First-principles data

## isolated Cu adatom on Cu(110) biaxially compressed by 1.5%
DFT (PBEsol) results
remark: the same calculation in r2SCAN+rVV10 missed its lab check on metal adatoms
adsorption energy relative to the free atom (negative = bound): -3.658 eV

## a single Cu adatom on W(211)
DFT (PBEsol) results
remark: the same calculation in r2SCAN+rVV10 missed its lab check on metal adatoms
adsorption energy relative to the free atom (negative = bound): -4.288 eV